Calculated properties

r2SCAN run on Si (silicon) [Fd-3m], ordered alloy with S on 1 of 16 Si sites, electrically neutral R3m cell of Si15S, tensile test along [111], fully relaxed apart from the imposed strain (remark: the cell distorts with no load, and only one orientation of that was followed; a metastable form, as the cell has a lower one with no load) finished: dilatation at 1% applied strain in tension = 0.6 %, dilatation at 2.5% applied strain in tension = 1.6 %, dilatation at 5% applied strain in tension = 3.2 %, dilatation at 7.5% applied strain in tension = 4.8 %, dilatation at 10% applied strain in tension = 6.6 %, dilatation at 12.5% applied strain in tension = 8.5 %
r2SCAN run on RuSi (ruthenium monosilicide) [Pm-3m], compression ∥ [111], all other σ_ij = 0 finished: relative volume change at 0.8% compressive strain = -0.2 %, relative volume change at 2% compressive strain = -0.5 %, relative volume change at 4% compressive strain = -1.0 %, relative volume change at 6% compressive strain = -1.6 %, relative volume change at 8% compressive strain = -2.4 %, relative volume change at 10% compressive strain = -3.2 %
r2SCAN run on CoAl (cobalt aluminide) [Pm-3m], under [100] uniaxial tensile stress (remark: run without spin, though a magnetic state lies lower at the highest stress) finished: dilatation at 1% applied strain in tension = 0.5 %, dilatation at 2.5% applied strain in tension = 1.1 %, dilatation at 5% applied strain in tension = 2.0 %, dilatation at 7.5% applied strain in tension = 2.9 %, dilatation at 10% applied strain in tension = 3.8 %, dilatation at 12.5% applied strain in tension = 4.7 %
r2SCAN run on TiAl3 (titanium trialuminide) [I4/mmm], D022 structure, shear on the (001) plane in the [010] direction, remaining stresses relaxed to zero finished: change in volume when sheared to 21% strain = 3.9 %, change in volume when sheared to 22.8% strain = 4.4 %, change in volume when sheared to 23.6% strain = 4.6 %, change in volume when sheared to 24.1% strain = 4.7 %
r2SCAN run on Ge (germanium) [Fd-3m], ordered alloy with As on 1 of 16 Ge sites, neutral Ge15As supercell, space group F-43m, (111)[11-2] shear, all other stress components relaxed finished: change in volume when sheared to 21% strain = -1.8 %, change in volume when sheared to 24.5% strain = -2.2 %, change in volume when sheared to 28% strain = -2.7 %, change in volume when sheared to 31.5% strain = -3.4 %, change in volume when sheared to 33.2% strain = -3.8 %, change in volume when sheared to 35% strain = -4.3 %
r2SCAN run on BaF2 [Fm-3m], fluorite-type structure, in tension along [110], other stresses relaxed (remark: past the first instability in r2SCAN) finished: dilatation at 17.5% applied strain in tension = 8.7 %, dilatation at 20% applied strain in tension = 10.4 %, dilatation at 22.5% applied strain in tension = 12.2 %, dilatation at 25% applied strain in tension = 14.1 %, dilatation at 27.5% applied strain in tension = 16.1 %, dilatation at 30% applied strain in tension = 18.2 %
r2SCAN run on InP (indium phosphide) [P63mc], wurtzite-type, stretched along [2-1-10] with transverse and shear stresses relaxed to zero finished: dilatation at 15% applied strain in tension = 4.6 %, dilatation at 17.5% applied strain in tension = 4.7 %, dilatation at 20% applied strain in tension = 4.5 %, dilatation at 22.5% applied strain in tension = 4.2 %, dilatation at 25% applied strain in tension = 3.5 %, dilatation at 27.5% applied strain in tension = 2.2 %
r2SCAN run on TaAl3 (tantalum trialuminide) [I4/mmm], D0₂₂ structure, hydrostatic tension finished: relative volume change at 0.8% mean linear strain = 2.4 %, relative volume change at 2% mean linear strain = 6.1 %, relative volume change at 4% mean linear strain = 12.5 %, relative volume change at 6% mean linear strain = 19.1 %, relative volume change at 8% mean linear strain = 26.0 %, relative volume change at 10% mean linear strain = 33.1 %